Simulation summary

At the PBE level, the (010) facet of O4 Ti1 V1 in Cmmm (9.9 Å film) shows a work function of 5.38 eV.
At the PBEsol level, the (100) surface of Sc3In2N5 in C2/m (18.4 Å film) shows a work function of 5.11 eV.
At the PBE level, a (100) film of LiNiP (about 8 Å thick (on the ordered crystal's own axes), with Ga for the outermost Li) shows a work function of 4.75 eV.
According to rev-vdW-DF2, a thin film exposing the (100) face of Mo1 Si2 Ti1 (about 8 Å thick (on the ordered crystal's own axes)) has a work function of 4.53 eV.
At the r2SCAN level, the (110) facet of Ge1 Si1 Ti1 in F222 (4.3 Å film) shows a work function of 3.86 eV.
Experimentally, CrB (Cmcm) has a work function of 3.03 eV (298 K). According to r2SCAN, the (001) facet of orthorhombic CrB (11.6 Å film) (remark: doubtful) has a work function of 4.89 eV.
According to r2SCAN, the (11-20) facet of C1 Nb1 O1 V1 in R3m (7.6 Å film) has a work function of 3.69 eV.
In experiments on GaN (P63mc), the work function is 4.1 eV. At the PBEsol level, the (11-20) surface of GaN in R-3m (7.9 Å film) shows a work function of 4.64 eV.
According to r2SCAN, the (10-11) facet of Ca2 P1 in R-3m (10.6 Å film) has a work function of 2.52 eV.
According to LDA, the (010) facet of orthorhombic MnCoSi (5.4 Å film) has a work function of 4.70 eV.
According to r2SCAN+rVV10, a thin film exposing the (010) face of Al2 Ti1 (about 12 Å thick, with Ir for the outermost Al) has a work function of 4.26 eV.
At the LDA level, the (001) facet of Ag1 Al3 in C2/m (4.8 Å film) shows a work function of 4.42 eV.
According to PBEsol, a thin film exposing the (11-20) face of As1 Ni1 (about 7 Å thick, with Cr for the outermost Ni) has a work function of 4.59 eV.
At the PBE level, the (11-20) surface of SrGaAl2Si in P-3m1 (8.4 Å film) shows a work function of 3.69 eV.
At the PBEsol level, the (110) facet of Au2 Mn1 in I4/mmm (9.4 Å film) shows a work function of 4.84 eV.
At the PBEsol level, the (110) facet of Al4 Cu1 W1 in Cmme (9.0 Å film) shows a work function of 4.29 eV.